First-principles data

FrAuSiS3 (C2/m) was studied in r2SCAN+rVV10, where its Fr-projected ⟨ωph⟩ equals 40 cm⁻¹, its Au-projected ⟨ωph⟩ equals 74 cm⁻¹, its Si-projected ⟨ωph⟩ equals 387 cm⁻¹ and its S-projected ⟨ωph⟩ equals 262 cm⁻¹.